Computed values

Within MACE-MPA-0 (machine-learned potential), Ga5P3As2 (Cm) is found to have a lowest optical phonon frequency at Γ (imaginary shown as negative) of 75.82 1/cm.
Within HISS, YScSb2O8 (I-4m2) is found to have a bulk modulus B_0 of 149 GPa.
Within r2SCAN, TaNi5 (Cmmm) (remark: without LO-TO splitting) is found to have a top zone-centre optical mode of 275 1/cm.
Within MACE-MPA-0 (machine-learned potential), Cs2SrS2O8 (R-3m) is found to have a formation enthalpy of -2.17 eV atom⁻¹.
Within SevenNet-l3i5 (machine-learned potential), V2TaNbN4 (P3m1) is found to have a V/N of 11.9 A^3/atom.
TlLaTe2 (R3m) was studied in PET-MAD-S 1.6 (machine-learned potential), where its polycrystalline shear modulus in the Voigt-Reuss-Hill approximation equals 11.55 GPa, its Hill Young's modulus E_H equals 30.14 GPa, its elastic tensor component C11 equals 44.60 GPa, its elastic tensor component C12 equals 17.38 GPa, its elastic tensor component C13 equals 16.98 GPa and its elastic tensor component C33 equals 40.47 GPa.
Within r2SCAN, Ba3Sr3As2PBr3 (Cm) (+1.2% biaxial strain parallel to (010)) is found to have a maximum first-shell Ba–neighbour separation r_max of 3.588 Å and a strain perpendicular to the (010) plane of -0.731 %.
Within r2SCAN, MgZnO2 (I41/amd) is found to have a calculated band gap of 2.59 eV. Measurements on Mg0.5Zn0.5O (alloy) find a band gap of 4.5 eV (film).
NaBiF4 (I41/amd) was studied in HSE12s, where its elastic tensor component C33 equals 145.5 GPa, its elastic tensor component C44 equals 25.59 GPa, its Poisson's ratio ν_H in the Hill approximation equals 0.328, its speed of sound (longitudinal, polycrystalline) equals 4.065 km/s, its shear sound speed (polycrystalline) equals 2.055 km/s and its Debye characteristic temperature from elastic data equals 283.2 K.
Within PBEsol, Hf3CN2 (I4/mmm) is found to have a formation enthalpy of -1.64 eV atom⁻¹.
Zr4V3CrGe4 (C2/m) was studied in r2SCAN (remark: without LO-TO splitting), where its top zone-centre optical mode equals 310 1/cm.
ordered In1.5Ga0.5S1.5Se1.5 (R3) was studied in LDA, where its polycrystalline shear modulus in the Voigt-Reuss-Hill approximation equals 21.49 GPa, its Hill Young's modulus E_H equals 59.07 GPa, its elastic tensor component C11 equals 120.9 GPa, its elastic tensor component C12 equals 74.87 GPa, its elastic tensor component C13 equals 51.38 GPa and its elastic tensor component C33 equals 111.9 GPa.
Cs2SCl4IBr (I4mm) was studied in r²SCAN+D3(BJ)-ATM+SOC, where its formation enthalpy equals -1.22 eV atom⁻¹.
Within PET-OMAD-S (machine-learned potential), β-Bi2Ti4O11 (+0.5% [010] uniaxial strain) is found to have an elastic strain energy of 0.217 meV atom⁻¹ and an applied uniaxial stress (σ > 0 for tension) of 1.173 GPa.
Nb6CN2 (P-31m) was studied in HSE06, where its elastic tensor component C33 equals 470.8 GPa, its elastic tensor component C44 equals 147.1 GPa, its Poisson's ratio ν_H in the Hill approximation equals 0.294, its speed of sound (longitudinal, polycrystalline) equals 7.471 km/s, its shear sound speed (polycrystalline) equals 4.037 km/s and its Debye characteristic temperature from elastic data equals 564.6 K.
Bi3SbO2Te4 (Cm) was studied in MACE-MPA-0+D3(BJ) (machine-learned potential), where its V/N equals 28.1 A^3/atom.